r²SCAN predicts that the As–vacancy pair moving on the Te sublattice in cadmium(II) telluride (CdTe) (F-43m, cubic) (zinc-blende, singly positive) has a migration barrier (in all three dimensions) of 1.58 eV and a top of the highest hop in which the guest moves of 1.58 eV. r²SCAN gives diffusion of interstitial S in stannous oxide (SnO) (P4/nmm, tetragonal) (tetragonal, net charge 0) a migration barrier (within the (0 0 1) plane) of 1.06 eV and a upper bound on the migration barrier (in all three dimensions) of 2.84 eV. HSE06 on a learned potential's paths gives vacancy-mediated La self-diffusion in orthorhombic lanthanum indium oxide (Pnma, orthorhombic) (ion charge: 3, path: the easiest) a migration barrier of 2.97 eV. HSE06 gives V migration by the interstitial mechanism in SiGe (ordered zinc-blende, charge 0, unpaired electrons: 1) (remark: If the spin changes on the way, to 5 unpaired electrons, the barrier in r2SCAN could be as low as 0.89 eV; If the spin changes on the way, to 5 unpaired electrons, the barrier in HSE06 could be as low as 0.68 eV; If the spin changes on the way, to 3 unpaired electrons, the barrier in r2SCAN could be as low as 1.07 eV; If the spin changes on the way, to 3 unpaired electrons, the barrier in HSE06 could be as low as 0.86 eV) a migration barrier (in all three dimensions) of 1.34 eV. HSE06 predicts that S migration by the interstitial mechanism in Al2O3 (corundum, charge +2) (remark: this method missed its lab check) has a migration barrier (in all three dimensions) of 2.23 eV. CCSD(T) embedded in RPA+ predicts that Co migration by the interstitial mechanism in Si2N2O (orthorhombic, charge +1, unpaired electrons: 2) (remark: The program warned of embedding_open_shell_cut; this method missed its lab check) has a migration barrier (along [0 0 1]) of 0.39 eV. HSE06 predicts that Ni migration by the interstitial mechanism in HfSiO4 (I41/amd) (zircon-type, charge 0) has a migration barrier (along [0 0 1]) of 0.15 eV. RPA+ on HSE06's orbitals gives diffusion of interstitial Zr in gallium(III) phosphide (GaP) (zinc-blende, singly positive, unpaired electrons: 3) (remark: If the spin changes on the way, to 1 unpaired electrons, the barrier in r2SCAN could be as low as 1.49 eV; If the spin changes on the way, to 1 unpaired electrons, the barrier in HSE06 could be as low as 1.59 eV) a migration barrier (in all three dimensions) of 2.45 eV. HSE06 predicts that Ti migration by the interstitial mechanism in Ge (diamond-cubic, charge +1, unpaired electrons: 3) has a migration barrier (in all three dimensions) of 1.26 eV. HSE06 predicts that diffusion of interstitial Mn in zirconium orthosilicate (ZrSiO4) (I41/amd, tetragonal) (zircon-type, triply positive, unpaired electrons: 4) has a migration barrier (along [0 0 1]) of 0.74 eV. RPA+ on r2SCAN's orbitals predicts that diffusion of interstitial Ni in calcium difluoride (CaF2) (fluorite-type, doubly positive, unpaired electrons: 2) (remark: this method missed its lab check) has a migration barrier (in all three dimensions) of 2.21 eV. r²SCAN gives diffusion of interstitial N in tantalum monocarbide (TaC) (Fm-3m, cubic) (rock-salt) a migration barrier (in all three dimensions) of 1.05 eV. RPA+ on r2SCAN's orbitals predicts that the N–vacancy pair moving on the O sublattice in titania (TiO2) (anatase, singly positive) (remark: The lowest form's or the saddle's largest moves, in the smaller cell and then in HSE06, add up to over 0.8 Å, so HSE06's value is less sure; this method missed its lab check) has a migration barrier (along [0 1 0]) of 1.62 eV. CCSD(T) embedded in RPA+ gives P migration by the interstitial mechanism in GaN (wurtzite, charge +3) (remark: this method missed its lab check) a migration barrier (within the (0 0 1) plane) of 1.18 eV. RPA+ on r2SCAN's orbitals predicts that Sn migration by the interstitial mechanism in ZnTe (zinc-blende, charge +2) (remark: this method missed its lab check) has a migration barrier (in all three dimensions) of 0.90 eV. r²SCAN predicts that diffusion of interstitial Sn in zinc(II) oxide (ZnO) (P63mc, hexagonal) (wurtzite, doubly positive) has a migration barrier (within the (0 0 1) plane) of 1.01 eV and a upper bound on the migration barrier (in all three dimensions) of 1.39 eV. r2SCAN on a learned potential's paths gives vacancy-mediated F self-diffusion in MgRhF6 (R-3, rhombohedral) (ion charge: -1, path: the easiest) a migration barrier of 0.67 eV. HSE06 gives Ar migration by the interstitial mechanism in HfO2 (monoclinic, charge 0) (remark: this method missed its lab check) a migration barrier (within the (1 0 0) plane) of 2.53 eV. HSE06 predicts that the Si–vacancy pair moving on the Zn sublattice in zinc(II) sulfide (ZnS) (F-43m, cubic) (zinc-blende, net charge 0) has a migration barrier (in all three dimensions) of 2.32 eV and a top of the highest hop in which the guest moves of 2.32 eV. r²SCAN gives diffusion of interstitial Ru in lithium metatantalate (LiTaO3) (R3c, rhombohedral) (rhombohedral, net charge +4, unpaired electrons: 2) (remark: In r2SCAN the search met a form with two or more host atoms on other elements' sites, 1.9 eV under the path's top) a migration barrier (in all three dimensions) of 3.15 eV. r2SCAN on a learned potential's paths gives diffusion of interstitial Ag in GdAgSi (P-62m, hexagonal) (path: the easiest) a migration barrier of 0.25 eV. r²SCAN gives the F–vacancy pair moving on the O sublattice in zirconium oxide (ZrO2) (monoclinic, triply positive) (remark: The guest and the vacancy have formal charges of one sign, so they may repel, and be kept together only by the definition; this method missed its lab check) a migration barrier (within the (1 0 0) plane) of 1.24 eV. HSE06 gives H migration by the interstitial mechanism in HfZrO4 (Pc) (ordered ferroelectric, charge -1) a migration barrier (along [0 0 1]) of 0.81 eV. RPA+ on HSE06's orbitals gives diffusion of interstitial In in boron nitride (BN) (zinc-blende, singly positive) (remark: this method missed its lab check) a migration barrier (in all three dimensions) of 6.62 eV. r²SCAN predicts that diffusion of interstitial Mn in germanium oxide (GeO2) (P42/mnm, tetragonal) (rutile, triply positive, unpaired electrons: 4) has a migration barrier (along [0 0 1]) of 0.61 eV and a upper bound on the migration barrier (in all three dimensions) of 1.59 eV. r2SCAN+rVV10 on a learned potential's paths predicts that diffusion of interstitial Sn in tin monotelluride (SnTe) (Pnma, orthorhombic) (ion charge: 2, path: the easiest) has a migration barrier of 0.11 eV. r²SCAN predicts that the Mg–vacancy pair moving on the Mo sublattice in molybdenum (Mo) (Im-3m, cubic) (bcc) has a migration barrier (in all three dimensions) of 1.48 eV, a top of the highest hop in which the guest moves of 0.65 eV, an activation energy of diffusion of 4.39 eV, a vacancy formation energy of 3.07 eV and a solute-vacancy binding energy (positive if they attract) of 0.16 eV. r²SCAN gives Ge migration by the vacancy mechanism in Pt (Fm-3m) (fcc, on Pt's site, paired with a vacancy of Pt) a migration barrier (in all three dimensions) of 0.75 eV, a top of the highest hop in which the guest moves of 0.13 eV, an activation energy of diffusion of 1.11 eV, a vacancy formation energy of 0.58 eV and a solute-vacancy binding energy (positive if they attract) of 0.22 eV. RPA+ on HSE06's orbitals predicts that the N–vacancy pair moving on the O sublattice in gallia (Ga2O3) (β-phase, singly positive) (remark: this method missed its lab check) has a migration barrier (along [0 1 0]) of 2.36 eV. r2SCAN on a learned potential's paths predicts that vacancy-mediated Zn self-diffusion in ilmenite-type zinc metatitanate (ion charge: 2, path: the easiest) has a migration barrier of 0.77 eV. r²SCAN gives Ta migration by the interstitial mechanism in Si (Fd-3m) (diamond-cubic, charge 0, unpaired electrons: 1) (remark: If the spin changes on the way, to 3 unpaired electrons, the barrier in r2SCAN could be as low as 2.43 eV; If the spin changes on the way, to 3 unpaired electrons, the barrier in HSE06 could be as low as 2.36 eV) a migration barrier (in all three dimensions) of 2.57 eV. r²SCAN gives diffusion of interstitial Pt in carborundum (SiC) (P63mc, hexagonal) (4H, doubly positive) a migration barrier (within the (0 0 1) plane) of 1.91 eV and a upper bound on the migration barrier (in all three dimensions) of 2.95 eV.